DFT results

Compound; Symmetry; System; Functional; Remark; Frequency up to which the spectral thermal conductivity integrates to 50% of κ_lat [THz]; Phonon MFP Λ at κ_cum/κL = 50% [nm]
zinc-blende AlAs; F-43m; interstitial Zn, charge +2, no free-carrier scattering, 1e20 defects/cm³, 300 K, relaxation-time approximation; PBEsol (partly with r2SCAN force constants) + T-matrix and Boltzmann transport; "the same calculation in r2SCAN missed its lab check on dopants that give free carriers; the defect's scattering is probably a little low"; 1.4; 480
ZnInGaO4; R3m; interstitial H, ordered host, 1×10²⁰ defects per cm³ in charge state +1, at 300 K, within the RTA, excluding free-carrier scattering; PBEsol (partly with r2SCAN force constants) + T-matrix and Boltzmann transport; "the same calculation in r2SCAN missed its lab check on dopants that give free carriers; the defect's scattering is probably a little low; the real, disordered material conducts heat much less well; rough, as an atom is too loosely held to be harmonic"; 1.3; 220
zinc-blende GaP; -; interstitial H, q = -1, defect density 1×10²⁰ cm⁻³, RTA at 300 K, without phonon-carrier scattering; r2SCAN + T-matrix and Boltzmann transport; "this method missed its lab check on dopants that give free carriers; the defect's scattering is probably a little low; may not be converged in the phonon mesh"; 1.4; 510
4H-SiC; P63mc; Co atom occupying a Si lattice site, 4H phase, 1×10²⁰ cm⁻³ defects on Si h sites, charge state +1, at 300 K, within the RTA, without free-carrier scattering; r2SCAN + T-matrix and Boltzmann transport; "this method missed its lab check on dopants that give free carriers; the defect's scattering is probably a little low"; 3.3; 1300
cubic GaAs; -; Sb atom occupying a Ga lattice site, q = +2, defect density 1×10²⁰ cm⁻³, RTA at 300 K, without phonon-carrier scattering; PBEsol (partly with r2SCAN force constants) + T-matrix and Boltzmann transport; "the same calculation in r2SCAN missed its lab check on dopants that give free carriers; the defect's scattering is probably a little low; the change in the bonds probably reaches beyond the atoms calculated; from a small supercell, whose images affect the defect strongly"; 1.4; 230
beta-Ga2O3; C2/m; gallium monovacancy (V_Ga), 1 × 10²⁰ cm⁻³ defects of charge -3 on tetrahedral gallium sites, RTA solution at 300 K, scattering by free electrons and holes ignored; r2SCAN + T-matrix and Boltzmann transport; "this method missed its lab check on dopants that give free carriers; the defect's scattering is probably a little low; the change in the bonds probably reaches beyond the atoms calculated; a lower structure may have been missed; this charge state may not be the stable one"; 1.9; 79
beta-Si3N4; P63/m; S on N's site, 2c (on the threefold axis) N site, charge +1, no free-carrier scattering, 1e20 defects/cm³, 300 K, relaxation-time approximation; PBEsol (partly with r2SCAN force constants) + T-matrix and Boltzmann transport; "the same calculation in r2SCAN missed its lab check on dopants that give free carriers; the defect's scattering is probably a little low; this method makes the pure crystal's conductivity far too high"; 3.6; 290
zinc-blende GeSi; -; interstitial B, ordered host, 1×10²⁰ defects per cm³ in charge state +1, at 300 K, within the RTA, excluding free-carrier scattering; PBEsol (partly with r2SCAN force constants) + T-matrix and Boltzmann transport; "the same calculation in r2SCAN missed its lab check on dopants that give free carriers; from a small supercell, whose images affect the defect strongly; the real, disordered material conducts heat much less well"; 1.6; 1100
zinc-blende InP; -; Cu atom occupying an In lattice site, q = -2, defect density 1×10²⁰ cm⁻³, RTA at 300 K, without phonon-carrier scattering; r2SCAN + T-matrix and Boltzmann transport; "this method missed its lab check on dopants that give free carriers; the defect's scattering is probably a little low; the change in the bonds probably reaches beyond the atoms calculated"; 1.3; 540
wurtzite ZnO; P63mc; Be on Zn's site, neutral, 1e20 defects/cm³, 300 K, relaxation-time approximation; r2SCAN + T-matrix and Boltzmann transport; this method missed its lab check; 2.0; 120
rutile SnO2; P42/mnm; Ca on Sn's site, charge -2, no free-carrier scattering, 1e20 defects/cm³, 300 K, relaxation-time approximation; r2SCAN + T-matrix and Boltzmann transport; "this method missed its lab check on dopants that give free carriers; the defect's scattering is probably a little low"; 2.7; 86
zinc-blende InAs; F-43m; interstitial H, charge +1, no free-carrier scattering, 1e20 defects/cm³, 300 K, relaxation-time approximation; r2SCAN + T-matrix and Boltzmann transport; "this method missed its lab check on dopants that give free carriers; the defect's scattering is probably a little low; the host's gap nearly or wholly closes in this functional; rough, as an atom is too loosely held to be harmonic"; 0.94; 160
cubic BAs; -; interstitial Fe, defect conc. 1E20/cm³, zero charge, 2 unpaired e⁻, temp. 300 K, relaxation-time approx.; PBEsol (partly with r2SCAN force constants) + T-matrix and Boltzmann transport; "the same calculation in r2SCAN missed its lab check; leaves out scattering by the defect's spin or reorientation; from a small supercell, whose images affect the defect strongly"; 2.4; 550
α-Al2O3; -; Mo atom occupying an Al lattice site, q = +3, defect density 1×10²⁰ cm⁻³, RTA at 300 K, without phonon-carrier scattering; PBEsol (partly with r2SCAN force constants) + T-matrix and Boltzmann transport; "the same calculation in r2SCAN missed its lab check on dopants that give free carriers; the defect's scattering is probably a little low; may not be converged in the phonon mesh"; 3.8; 44
2H-AlN; -; interstitial As, q = -1, defect density 1×10²⁰ cm⁻³, RTA at 300 K, without phonon-carrier scattering; HSE06 (partly with r2SCAN force constants) + T-matrix and Boltzmann transport; "the same calculation in r2SCAN missed its lab check on dopants that give free carriers; the defect's scattering is probably a little low; rough, as a distortion around the defect is nearly unstable"; 6.8; 31
rock-salt MgO; -; Ti atom occupying a Mg lattice site, q = +2, defect density 1×10²⁰ cm⁻³, RTA at 300 K, without phonon-carrier scattering; r2SCAN + T-matrix and Boltzmann transport; "this method missed its lab check on dopants that give free carriers; the defect's scattering is probably a little low"; 5.6; 37
C; Fd-3m; interstitial As, charge +2, 1 unpaired electron, no free-carrier scattering, 1e20 defects/cm³, 300 K, relaxation-time approximation; HSE06 (partly with r2SCAN force constants) + T-matrix and Boltzmann transport; "the same calculation in r2SCAN missed its lab check on dopants that give free carriers; leaves out scattering by the defect's spin or reorientation; from a small supercell, whose images affect the defect strongly"; 3.8; 1400
rutile GeO2; -; Y atom occupying a Ge lattice site, q = -1, defect density 1×10²⁰ cm⁻³, RTA at 300 K, without phonon-carrier scattering; PBEsol (partly with r2SCAN force constants) + T-matrix and Boltzmann transport; "the same calculation in r2SCAN missed its lab check on dopants that give free carriers; the defect's scattering is probably a little low; rough, as an atom is too loosely held to be harmonic"; 3.6; 60
diamond cubic Si; Fd-3m; interstitial N, q = +1, defect density 1×10²⁰ cm⁻³, RTA at 300 K, without phonon-carrier scattering; HSE06 (partly with r2SCAN force constants) + T-matrix and Boltzmann transport; "the same calculation in r2SCAN missed its lab check on dopants that give free carriers; from a small supercell, whose images affect the defect strongly"; 1.5; 1400
wurtzite GaN; P63mc; O on N's site, charge +1, no free-carrier scattering, 1e20 defects/cm³, 300 K, relaxation-time approximation; r2SCAN + T-matrix and Boltzmann transport; "this method missed its lab check on dopants that give free carriers; the defect's scattering is probably a little low"; 2.8; 580
wurtzite BeO; P63mc; P on O's site, neutral, 1 unpaired electron, 1e20 defects/cm³, 300 K, relaxation-time approximation; HSE06 (partly with r2SCAN force constants) + T-matrix and Boltzmann transport; "the same calculation in r2SCAN missed its lab check; leaves out scattering by the defect's spin or reorientation; the change in the bonds probably reaches beyond the atoms calculated; from a small supercell, whose images affect the defect strongly"; 9.3; 45
m-HfO2; -; Nb atom occupying a Hf lattice site, q = +1, defect density 1×10²⁰ cm⁻³, RTA at 300 K, without phonon-carrier scattering; PBEsol (partly with r2SCAN force constants) + T-matrix and Boltzmann transport; "the same calculation in r2SCAN missed its lab check on dopants that give free carriers; the defect's scattering is probably a little low; the host's anharmonic force constants fit less well than usual"; 2.2; 43
Ge-I; -; substitutional Si dopant, uncharged defects at 1E20/cm3, 300 K, relaxation-time approx.; r2SCAN + T-matrix and Boltzmann transport; this method missed its lab check; 1.4; 450